Computed values

bare monoclinic HfO2(001), C atom (bonded to 2 H, C and Zn) of intact adsorbed ZnEt2, coverage 0.95 per nm²
functional: PBEsol ΔSCF on r²SCAN+rVV10 geometries
remark: not checked against measurements; the surface is metastable, as it has a lower form
C 1s core-level shift vs. C bonded to 2 H, C and Zn in gas-phase ZnEt2: -0.33 eV